Calculated properties

PBE+D3(BJ) run on 4H-SnS2 (P63mc), Cl substituting for S (site 2 of 2), 1 in 16 finished: calculated HOMO-LUMO energy gap ΔE_HL = 0.000 eV
PBE0@PBE run on Zr3Ge3N8 (R3), neutral vacant germanium site (VGe), 28-atom cell finished: calculated HOMO-LUMO energy gap ΔE_HL = 1.281 eV, total spin moment m_s of the cell = 3.992 Bohr magnetons, maximum atom-resolved spin moment = 0.238 Bohr magnetons
PBEsol run on cobalt(II) fluoride (P42/mnm), indium at the cobalt position (InCo), under -1.6% of biaxial strain in the (001) plane, 1 in 8 finished: calculated HOMO-LUMO energy gap ΔE_HL = 0.000 eV
PBEsol run on AlGaIn2Sb4 (P3m1), lead at the indium position (PbIn) (site 1 of 2), under -2.4% of biaxial strain in the (0001) plane (on the ordered crystal's own axes), 1 in 8 finished: calculated HOMO-LUMO energy gap ΔE_HL = 0.000 eV
PBE run on marcasite-type ruthenium diphosphide (Pnnm), cobalt at the ruthenium position (CoRu), 25% Co finished: calculated HOMO-LUMO energy gap ΔE_HL = 0.000 eV
LDA run on SnSi2Ge3 (P3m1), neutral vacant tin site (VSn) (site 1 of 2), 36-atom cell finished: calculated HOMO-LUMO energy gap ΔE_HL = 0.000 eV
PBE run on Ru4GeSi3 (R3), neutral Ru vacancy (next to 1 Ge, 6 Ru and 6 Si), 32-atom cell finished: calculated HOMO-LUMO energy gap ΔE_HL = 0.000 eV
LDA run on In3AsSb2 (Cm), neutral As-on-Sb antisite, under +2.25% of biaxial strain in the (001) plane, 30-atom cell (remark: doubtful: the k-points may have missed a band edge, or a crossing of bands) finished: calculated HOMO-LUMO energy gap ΔE_HL = 0.050 eV
vdW-DF run on Ga6As5Bi (Cm), germanium at the gallium position (GeGa) (site 2 of 6), 1 in 18 finished: calculated HOMO-LUMO energy gap ΔE_HL = 0.000 eV
LDA run on AlGa3P4 (P3m1), silicon at the gallium position (SiGa) (site 2 of 3), 16.7% Si finished: calculated HOMO-LUMO energy gap ΔE_HL = 0.000 eV
PBE run on Al2Ru (I4/mmm), neutral vacant ruthenium site (VRu), 27-atom cell finished: calculated HOMO-LUMO energy gap ΔE_HL = 0.000 eV
PBE run on SnGe13Si2 (P3m1), bismuth at the germanium position (BiGe) (site 8 of 13), 1 in 39 finished: calculated HOMO-LUMO energy gap ΔE_HL = 0.000 eV